{"formula": "α-cristobalite SiO2(101) with 4.9 ≡Si-OH per nm² (one OH per surface Si bearing it)", "case": "etch step (*NH)(*O)2SiF + HF(g) + H2O(g) → (*O)2SiF2···*NH2 + H2O(g) (HF adding across the Si-N back bond, with H2O as the proton's relay; NH in place of one of the site's O neighbours), 1.63 nm² supercell", "xc": "r²SCAN+rVV10", "Bader charge on the reacting Si atom in the transition state [e]": 3.35, "Bader charge on the reacting N atom in the transition state [e]": -1.91, "Bader charge on the reacting F atom in the transition state [e]": -0.85, "Bader charge on the reacting O atom in the transition state [e]": -1.22}
{"formula": "bare Ru(0001)", "case": "reaction AlEt3 → AlEt2* + Et* (AlEt3 = triethylaluminium) at a full inhibitor layer of (dimethylamino)trimethylsilane (bound by SiMe3(NMe2) → SiC5H14N* + ½ H2; 1.9 per nm²), less one molecule per cell,, 1.57 nm² cell, gas at 10 Pa", "xc": "transition-state theory on r²SCAN+rVV10", "remark": "not checked against measurements; with estimated vibrations", "Arrhenius activation energy of the surface reaction starting from the adsorbed state at 250 °C [eV]": 0.16, "log10 of the attempt frequency for reaction from the adsorbed state in s⁻¹ at 250 °C": 13.0, "log k (base 10, k in s⁻¹) for the surface reaction from the adsorbed state at 250 °C": 11.5, "log10(r_fwd / s⁻¹) per site at 250 °C, reverse reaction neglected": 4.3}
{"formula": "P42/nmc-phase HfO2 with 6.25% Gd and 6.25% Sc cation substitution, compensated by vacancies on 3.12% of the O sites", "case": "relaxed lattice parameters and positions (zero stress), one Hf28Gd2Sc2O62 SQS, no configurational averaging", "xc": "r²SCAN+rVV10", "remark": "not checked against measurements; the tetragonal cell is distorted, and is tetragonal only on average; 4f levels left out", "calculated energy band gap (counting any defect levels) [eV]": 4.71}
{"formula": "Si28B6P4O75 model of BPSG with three B and two P for every 14 Si", "case": "one H2 molecule, at the bottleneck of one simulation cell, in a ring of 7 Si, 1 B, 3 P and 11 O atoms, centered 2.42 Å from the nearest atom of the unperturbed glass, shortest contact H–O 2.25 Å", "xc": "r²SCAN+rVV10", "remark": "not checked against measurements; the glass is a bond-switching model", "percolation barrier for permeation through the glass, measured from the free gas [eV]": 0.12, "activation energy for diffusion, from the most stable site to the top of the easiest path through the glass [eV]": 0.27, "change in the permeation barrier due to zero-point motion [eV]": 0.12}
{"formula": "rupture of the Si–Cl bond on acid (H3O⁺) hydrolysis of SiCl2(OH)-Cl in water", "case": "3 added explicit waters, c(etchant) = 1 mol/L, along the associative path", "xc": "B3LYP-D4/C-PCM", "remark": "this method missed its lab check; probably too high, as the hydronium must stay beside the bond", "Gibbs energy change at 25 °C on going from the structure at the foot of the ωB97M-V barrier to the one at its top [kJ mol⁻¹]": 78.0}
{"formula": "L12 ScAl3", "sg": "Pm-3m, no. 221", "case": "point defect Cd_Al", "xc": "GGA-PBEsol", "remark": "not checked against measurements", "minimum principal component of the elastic dipole tensor (positive = expansive) [eV]": 2.1, "intermediate eigenvalue of the elastic dipole tensor (positive for lattice expansion) [eV]": 3.2, "P_1 (elastic dipole principal values ordered P_1 ≥ P_2 ≥ P_3, positive for dilatation of the crystal) [eV]": 3.2}
{"formula": "homogeneous gas-phase silylation step CrO2Cl2 + SiH4 → CrO2(SiH3)Cl + HCl", "xc": "transition-state theory with Eckart tunneling on ωB97M-V//ωB97X-D3(BJ)", "remark": "not checked against measurements; a lower saddle may exist", "log10(k_∞/k_coll) at 100 °C": -25.7, "log10(k_∞/k_coll) at 200 °C": -21.1, "log10(k_∞/k_coll) at 300 °C": -18.0, "log10(k_∞/k_coll) at 400 °C": -15.9}
{"formula": "perovskite SrTiO3 with 2 N substituting for O and 1 O vacancy per 4 formula units", "case": "most favorable arrangement found, cell and ions relaxed, space group P1, pseudo-cubic axes with a ≤ b ≤ c, monodomain fixed-strain response at 0 K", "xc": "GGA-PBEsol", "remark": "the same calculation in r2SCAN+rVV10 missed its lab check; the cell is polar, so this may be a frozen ferroelectric's response; omits the quantum motion that keeps real SrTiO3 non-polar", "smallest principal component of the static permittivity tensor": 60.1, "principal static dielectric constant ε_2 (ε_1 ≤ ε_2 ≤ ε_3)": 68.1, "largest eigenvalue of the static dielectric tensor": 85.4}
{"formula": "atomic Ni adsorbed on Al/Ni-terminated NiAl(110) precovered with 12.8 Al per nm²", "case": "supercell area of 0.94 nm²", "xc": "optB88-vdW//rev-vdW-DF2", "remark": "the same calculation in rev-vdW-DF2 missed its lab check on clean surfaces", "formation energy, Ni(s) reference [eV]": -1.05, "adsorption energy difference from the bare surface (positive if weaker) [eV]": -1.96}
{"formula": "3C-SiC", "sg": "F-43m", "case": "O on C's site next to a vacancy of Si, 3C polytype, charge 0, spin 1, about C3v symmetry, nucleus: Si with 4 C at 1.88 to 1.89 Å, 4.65 Å from the atom with the most spin, mean of 3 alike", "xc": "DD-PBE0 on HSE06 geometries", "∫(ρ↑ − ρ↓) dV over the atom's Voronoi cell [electrons]": 0.004}
{"formula": "gas-phase dissociative electron attachment e⁻ + Zr(CF3)(OMe)3 → Zr(OMe)3 + CF3⁻", "xc": "B2GP-PLYP-D3(BJ)//ωB97X-D3(BJ)", "remark": "not checked against measurements", "0 K thermochemical threshold energy [eV]": 1.59}
{"formula": "Al_i in a-SiN:H ([H] = 20 at.%)", "case": "+1 charge state, average over supercells", "xc": "r²SCAN+rVV10 on r²SCAN geometries", "remark": "not checked against measurements; the glass is a bond-switching model; may be too low, as a lower state was found; a lower path may be missing; the guest binds to a flaw of the glass in some cells", "migration barrier over 10 Å from the lowest-energy site [eV]": 3.77}
{"formula": "hexagonal ZnLiGe", "sg": "P-6m2, no. 187", "case": "r2SCAN-optimized geometry", "xc": "LAK + Boltzmann transport with a constant mean free path", "remark": "the same calculation in r2SCAN missed its lab check; so anisotropic that a polycrystal's value can lie far from the mean", "ordinary Hall coefficient for B ∥ a and ω_cτ ≪ 1 at 295 K (R_H < 0 for electrons) [×10⁻¹⁰ m³/C]": 10.6, "low-field ordinary Hall coefficient R_H at 295 K for B ∥ c [×10⁻¹⁰ m³/C]": 4.96, "direction-averaged ordinary low-field Hall coefficient R_H at 295 K (negative for electrons) [×10⁻¹⁰ m³/C]": 8.71}
{"formula": "Cu at the Σ5 (310)[001] symmetric tilt grain boundary in fcc Rh", "case": "substituting for Rh, 4.38 solute atoms per nm²", "xc": "r²SCAN", "minimum Cu-Rh distance [Å]": 2.38, "q_Bader(Cu solute) [e]": 0.19, "expansion normal to the boundary relative to the clean boundary [Å]": -0.11}
{"formula": "baddeleyite-type HfO2", "case": "point defect V_Hf, total magnetic moment 1 μB for q = +1 and 0 μB for q = 0", "xc": "HISS", "remark": "the same atoms are lower as another defect", "mass-weighted displacement ΔQ between charge states +1 and 0 [amu^½ Å]": 3.22, "largest atomic displacement between the +1 and 0 charge states [Å]": 0.21}
{"formula": "hydroxylated wurtzite ZnO(0001) with 5.6 bridging OH/nm²", "case": "reaction O-ZnEt* + O3 → O-Zn(CH2CH2-OOOH)* (oxidant's insertion; following O-H* + ZnEt2 → O-ZnEt* + C2H6; the grafted Zn is bonded to one O and one OH of the surface), 1.08 nm² supercell", "xc": "HSE06-D3(BJ)//r²SCAN+rVV10", "remark": "not checked against measurements; the polar slab has an unscreened field", "reaction energy with the separated reactants as the zero of energy, to the product [eV]": -2.37, "product energy referenced to the separated reactants, at the energetically preferred site found [eV]": -2.87}
{"formula": "gas-phase reaction Zn(nBu)Cl → ZnHCl + C4H8", "case": "C4H8: 1-butene", "xc": "PBE0-D3(BJ)", "imaginary frequency of the transition state (absolute value) [1/cm]": 800, "breaking C-H bond length in the transition state [Å]": 1.680, "breaking Zn-C bond length in the transition state [Å]": 2.053, "r‡(Zn···H), forming [Å]": 1.667}
{"formula": "slab model of the tetragonal Hf0.5Zr0.5O2 (101) surface (P42/nmc, free-standing, 5 cation layers)", "case": "cations ordered in alternating Hf and Zr planes, 5 H2O added to each face of the 45 Å² surface cell, Miller indices for a 3.6 × 3.6 × 5.2 Å cell", "xc": "r²SCAN+rVV10", "remark": "this method missed its lab check", "specific surface energy (mean of both faces, relative to the crystal and free H2O at 0 K) [J/m2]": -0.56, "ΔE_ads per H2O vs. the bare slab (exothermic if negative) [eV]": -1.164}
{"formula": "Sr–Ag pair (neutral atoms, isolated)", "case": "pair energy minus the sum of the isolated-atom energies, lowest state found", "xc": "scalar-relativistic PBE0", "remark": "not checked against measurements", "interaction energy ΔE_int at 0.3 Å [eV]": 10620.0, "interaction energy ΔE_int at 0.35 Å [eV]": 7235.7, "interaction energy ΔE_int at 0.4 Å [eV]": 5115.2, "interaction energy ΔE_int at 0.45 Å [eV]": 3596.6, "interaction energy ΔE_int at 0.5 Å [eV]": 2603.7, "interaction energy ΔE_int at 0.6 Å [eV]": 1479.5}
{"formula": "gaseous triplet Ru(C6H6)(SiH3)2", "xc": "ωB97X-D3(BJ)", "remark": "a species has a lower, rearranged form; a species is a high-lying triplet, not what would really form", "dipole moment [D]": 6.11}
{"formula": "pristine tungsten (110) substrate", "case": "Zr atom (in C8H23N4Zr; bonded to H and 4 N, and to 2 W of the surface) of reacted Zr(NMe2)4 (split into C8H23N4Zr (on W) and H (on W)), surface coverage 0.88 nm⁻²", "xc": "RPBE ΔSCF on r²SCAN+rVV10 geometries", "remark": "its lab check passed, but had no case like this; its calibration, in a metal, may not carry over; other products may be lower; less sure for a transition metal in a compound", "Zr 3d5/2 core-electron binding energy (CEBE) from E_F on a scale anchored to one measured line [eV]": 179.96}
{"formula": "SiCl4 on anatase TiO2(101) fluorinated to 5.2 nm⁻² terminal F plus 5.2 nm⁻² bridging F", "case": "non-dissociative adsorption, θ = 0.86 nm⁻²", "xc": "r²SCAN+rVV10", "total Bader charge summed over the adsorbate atoms, net of nuclear charge [e]": 0.03, "E_vac(after adsorption) − E_vac(before adsorption) [eV]": -0.08}
{"formula": "diffusion of subsurface B toward the Si-terminated tetragonal MoSi2(112) surface", "case": "1.2 B atoms/nm², from the lowest-energy site at a depth of 2.15–4.3 Å to the lowest-energy site within 2.15 Å below the surface", "xc": "r²SCAN+rVV10 on rescaled rev-vdW-DF2 geometries", "remark": "not checked against measurements; a lower route may have been missed", "ZPE-uncorrected overall barrier [eV]": 1.38}
{"formula": "H-terminated Si(111) (one H per surface Si atom)", "case": "etch step (*Si)SiH3 + H(g) → *Si• + SiH4(g) (H• breaking the last Si-Si back bond), cell area 1.15 nm²", "xc": "RPBE//r²SCAN+rVV10", "remark": "not checked against measurements", "reaction energy from separated reactants to separated products [eV]": -1.27, "reaction energy from separated reactants to adsorbed products [eV]": -1.20, "energy required to desorb the volatile reaction product [eV]": -0.07}
{"formula": "gas-phase abstraction Ru(cymene)(tmm) + H → Ru(cyclo[C(C(CH3)2)CHCHC(CH3)CHCH])(tmm) + H2", "case": "cymene: p-cymene, tmm: trimethylenemethane", "xc": "ωB97X-D3(BJ)", "Ru Hirshfeld charge (first product) [e]": 0.34, "interatomic distance for the second product's new H-H bond [Å]": 0.76, "MBO(H–H) for the new bond in product 2": 1.00}
{"formula": "hydrogen interstitial defect in amorphous In-Ga-Zn oxide of metal composition In:Ga:Zn = 2:1:2", "case": "E_F at the CBM, referenced to ½H2", "xc": "DD-PBE0", "remark": "a learned potential made the glass; not checked against measurements", "std. dev. over samples of E_f at the most stable site, charge +1 [eV]": 0.15, "standard deviation σ over samples of the formation energy E_f(q = -1) at each sample's most stable site, with q = -1 limited to hydride geometries [eV]": 0.17}
{"formula": "polar orthorhombic ZrO2 (space group 29) with cation-site Mg at 3.12% and compensating O vacancies on 1.56% of the O sublattice", "case": "lattice-matched to the polar phase's (111) plane under -2% biaxial strain, own minimum-energy orientation, cation disorder from a single Zr31MgO63 SQS", "xc": "r²SCAN+rVV10", "effective number of nearest neighbors of Mg": 5.5, "mean bond distance of Mg to its bonded neighbours [Å]": 2.085, "effective number of nearest neighbors of Zr": 6.7, "mean bond distance of Zr to its bonded neighbours [Å]": 2.130, "effective number of nearest neighbors of O": 3.4, "mean bond distance of O to its bonded neighbours [Å]": 2.128}
{"formula": "CH2C(CH2)OH/Cu(111)", "xc": "RPBE//rev-vdW-DF2", "remark": "the same calculation in rev-vdW-DF2 missed its lab check", "formation energy referenced to gas-phase CH4, H2O and H2 [eV]": 4.75}
{"formula": "acac-release step BHOC(CH3)(CHC(CH3)(O))* ⟶ acac* + BH* at the Mo(110) surface", "case": "acac: acetylacetonate", "xc": "r²SCAN+rVV10//rev-vdW-DF2", "remark": "the same calculation in rev-vdW-DF2 missed its lab check", "activation energy from the adsorbed reactant [eV]": 0.89}
{"formula": "interstitial C at the coincidence interface of RuAl(110) with Ti(0001)", "case": "one solute atom per 1.26 nm², matched at 10:18 surface cells, rotated by 5.3°, Ti strained by -2.2% and -4.2%", "xc": "r²SCAN", "remark": "this method missed its lab check; an idealized interface, with no sites tried inside the Ti; a lower, rearranged form isn't counted; the conductor would break within itself first", "solute-induced change in the work of separation per solute atom in the Rice-Wang model, solute on the RuAl side after fracture (negative = embrittling) [eV]": 0.54, "areal change in work of separation caused by the solute (negative if embrittling), solute on the RuAl fracture surface [J/m2]": 0.07}
{"formula": "InGaZnO4", "sg": "P2/m", "case": "interstitial F next to interstitial H, Ga and Zn ordered in rows, charge +1, spin 1/2, about C1 symmetry, nucleus: Ga with 5 O at 1.88 to 2.07 Å, 1.91 Å from the atom with the most spin", "xc": "r²SCAN on HSE06 geometries", "remark": "a lower, rearranged state exists", "⁶⁹Ga quadrupolar coupling constant C_Q [MHz]": 11.9, "∫(ρ↑ − ρ↓) dV over the atom's Voronoi cell [electrons]": -0.010}
{"formula": "gas-phase reaction between TaF5 and atomic H yielding TaF4 and HF by abstraction", "xc": "transition-state theory with Eckart tunneling on PW6B95-D3(BJ)//ωB97X-D3(BJ)", "remark": "not checked against measurements; strong spin-orbit coupling is left out", "log10 of the high-pressure-limit rate constant (cm³ molecule⁻¹ s⁻¹) at 100 °C": -20.0, "log10 of the high-pressure-limit rate constant (cm³ molecule⁻¹ s⁻¹) at 200 °C": -18.0, "log10 of the high-pressure-limit rate constant (cm³ molecule⁻¹ s⁻¹) at 300 °C": -16.7, "log10 of the high-pressure-limit rate constant (cm³ molecule⁻¹ s⁻¹) at 400 °C": -15.7}